{"formula": "monoclinic Ba2Pd6InBi", "sg": "C2/m", "xc": "r²SCAN", "electronic density of states at the Fermi level N(EF) [per eV per atom]": 0.48}
{"formula": "orthorhombic BaMgSnSb2", "sg": "Cmc2_1", "xc": "r²SCAN+rVV10", "electronic density of states at the Fermi level N(EF) [per eV per atom]": 0.083}
{"formula": "tetragonal Mg2HfZrRh4", "sg": "P4/mmm", "xc": "r²SCAN", "electronic density of states at the Fermi level N(EF) [per eV per atom]": 0.22}
{"formula": "orthorhombic SrLaGe", "sg": "Pnma", "xc": "r²SCAN", "electronic density of states at the Fermi level N(EF) [per eV per atom]": 0.27}
{"formula": "orthorhombic RhPdSn2", "sg": "Pmc2_1", "xc": "r²SCAN", "electronic density of states at the Fermi level N(EF) [per eV per atom]": 0.31}
{"formula": "hexagonal ScAg4Sn", "sg": "P6/mmm", "xc": "r²SCAN", "electronic density of states at the Fermi level N(EF) [per eV per atom]": 0.33}
{"formula": "Hf2ZrPd4Si4", "sg": "Immm", "xc": "r²SCAN", "electronic density of states at the Fermi level N(EF) [per eV per atom]": 0.16}
{"formula": "tetragonal SrAg2Zn2", "sg": "I4/mmm", "xc": "r²SCAN", "electronic density of states at the Fermi level N(EF) [per eV per atom]": 0.47}
{"formula": "tetragonal Sc5Co4Ag", "sg": "P4/mmm", "xc": "r²SCAN", "electronic density of states at the Fermi level N(EF) [per eV per atom]": 0.36}
{"formula": "SmAu2Si2", "sg": "I4/mmm", "xc": "r²SCAN", "electronic density of states at the Fermi level N(EF) [per eV per atom]": 0.24}
{"formula": "tetragonal ordered Hf1.5Ti0.5Zn", "sg": "P4mm", "xc": "r²SCAN", "electronic density of states at the Fermi level N(EF) [per eV per atom]": 0.76}
{"formula": "monoclinic Ni6Cu3Al", "sg": "P2_1/m", "xc": "r²SCAN", "electronic density of states at the Fermi level N(EF) [per eV per atom]": 0.79}